At the HSE06 on r2SCAN geometries level, a Ga atom (bonded to 4 O; 3.66 Å from the defect) at interstitial H (charge -1; as H on metal; nearest metals Ga at 1.9 Å, In at 1.9 Å, Ga at 3.2 Å, Ga at 3.2 Å and Ga at 3.4 Å) in InGaZnO4 (amorphous) (remark: such values missed their lab check; a learned potential made the glass; usually not the lowest form at this charge; includes a lasting rearrangement of the glass) shows a ⁷¹Ga C_Q of -14.6 MHz.